Simulation summary

With r2SCAN+rVV10, we obtain for a C atom (in CO; bonded to O, and to 3 Ti of the surface) of reacted Mo(CO)6 (split into C4MoO4 (on Ti), C (on Ti), O (on Ti) and CO (on Ti)) on pristine Ti(0001) (adsorbate coverage of 0.84 per nm²) (remark: other products may be lower) a C–O bond length of 1.41 Å, a shortest C–Ti bond length to the surface of 2.04 Å, a d_max(C–Ti) to the surface of 2.12 Å and a vertical offset Δz from the highest non-H atom of the pre-adsorption surface of 1.3 Å.